Calculations on the Ag interstitial ($\mathrm{Ag_{i}}$) in baddeleyite-type hafnium dioxide (net spin 1 μB at charge +2 and 0 μB at charge +1) with HISS (remark: other motions may carry the capture; one vibration describes it poorly; such barriers missed their lab check, and real ones can be far lower) yield a ΔE$_{b}$ for e⁻ capture (Marcus), initial charge state +2 of 1.38 eV. With HISS, we obtain for the As–vacancy pair (E center) (AsSi–VSi) in diamond cubic elemental silicon (Fd$\bar{3}$m) (net spin 0 μB at charge +1 and 1 μB at charge 0) (remark: other motions may carry the capture; such barriers missed their lab check, and real ones can be far lower) a ΔE$_{b}$ for e⁻ capture (Marcus), initial charge state +1 of 1.22 eV. With DD-r2SCAN, we obtain for a nitrogen–silicon divacancy (VN–VSi) in β-trisilicon tetranitride (on the N site with 3 Si neighbours at a mean 1.73 Å, net spin 1 μB at charge 0 and 0 μB at charge -1, in a metastable form at charge -1) (remark: such barriers missed their lab check, and real ones can be far lower) an activation barrier for capture of a hole at charge -1, Marcus model of 0.49 eV. With DD-r2SCAN, we obtain for an Au substitutional (AuGe) in germanium-I (net spin 0 μB at charge +1 and 1 μB at charge 0) (remark: the spin is unsure; other motions may carry the capture; the carrier changes its orbital on the way; depends on the cell's size; such barriers missed their lab check, and real ones can be far lower) a ΔE$_{b}$ for e⁻ capture (Marcus), initial charge state +1 of 2.43 eV. Calculations on Ir replacing Si (IrSi) in α-quartz silicon dioxide (P3$_{2}$21) (net spin 2 μB at charge -1 and 1 μB at charge -2) with HISS (remark: such barriers missed their lab check, and real ones can be far lower) yield a ΔE$_{b}$ for e⁻ capture (Marcus), initial charge state -1 of 0.07 eV. Calculations on Pd replacing Si (PdSi) in 4H-carborundum (P6$_{3}$mc) (on the hexagonal site of Si, net spin 1 μB at charge +1 and 2 μB at charge 0) with HISS (remark: such barriers missed their lab check, and real ones can be far lower) yield an activation barrier for capture of a hole at charge 0, Marcus model of 0.47 eV. Calculations on S replacing O (SO) in indium gallium zinc oxide (P2/m) (with its cations ordered, on the O site with 1 Ga + 3 In neighbours at a mean 2.15 Å, net spin 1 μB at charge +1 and 0 μB at charge 0, in a metastable form at charge +1) with r²SCAN (remark: one charge is never the lowest (negative U); one charge would lose its carrier to a band; from an extrapolated curve; such barriers missed their lab check, and real ones can be far lower) yield a ΔE$_{b}$ for e⁻ capture (Marcus), initial charge state +1 of 1.66 eV and an activation barrier for capture of a hole at charge 0, Marcus model of 0.16 eV. Calculations on an O monovacancy (VO) in β-gallia (on the O site with 4 Ga neighbours at a mean 2.01 Å, net spin 0 μB at charge +2 and 1 μB at charge +1, in a metastable form at charge +1) with HSE (remark: one charge is never the lowest (negative U); the host also self-traps holes; from an extrapolated curve; such barriers missed their lab check, and real ones can be far lower) yield an activation barrier for capture of a hole at charge +1, Marcus model of 2.24 eV. With DD-r2SCAN, we obtain for Y replacing Si (YSi) in zinc blende Si$_{0.5}$Ge$_{0.5}$ (an ordered alloy, net spin 1 μB at charge 0 and 0 μB at charge -1) (remark: other motions may carry the capture; such barriers missed their lab check, and real ones can be far lower) a ΔE$_{b}$ for e⁻ capture (Marcus), initial charge state 0 of 0.45 eV. With DD-r2SCAN, we obtain for Sn on Ga's site next to a vacancy of N in wurtzite GaN (P63mc) (net spin 1 μB at charge +1 and 0 μB at charge 0) (remark: a lower electronic state was found; such barriers missed their lab check, and real ones can be far lower) a ΔE$_{b}$ for e⁻ capture (Marcus), initial charge state +1 of 0.00 eV, a classical hole trapping barrier from configuration-coordinate potential energy curves, defect charge 0 before capture of 2.07 eV and an activation barrier for capture of a hole at charge 0, Marcus model of 1.46 eV. With HISS, we obtain for Cr replacing Zr (CrZr) in monoclinic zirconium oxide (P2$_{1}$/c) (net spin 3 μB at charge -1 and 4 μB at charge -2) (remark: one vibration describes it poorly; the host also self-traps holes; such barriers missed their lab check, and real ones can be far lower) an activation barrier for capture of a hole at charge -2, Marcus model of 1.19 eV. With HSE, we obtain for Pt replacing Hf (PtHf) in ordered Hf$_{0.5}$Zr$_{0.5}$O$_{2}$ (Pc) (net spin 0 μB at charge 0 and 1 μB at charge -1) (remark: such barriers missed their lab check, and real ones can be far lower) a ΔE$_{b}$ for e⁻ capture (Marcus), initial charge state 0 of 0.15 eV. With HISS, we obtain for As on the Ga site (AsGa) in cubic gallium(III) arsenide (net spin 0 μB at charge +2 and 1 μB at charge +1) (remark: such barriers missed their lab check, and real ones can be far lower) a ΔE$_{b}$ for e⁻ capture (Marcus), initial charge state +2 of 1.00 eV, a classical hole trapping barrier from configuration-coordinate potential energy curves, defect charge +1 before capture of 0.44 eV and an activation barrier for capture of a hole at charge +1, Marcus model of 0.35 eV.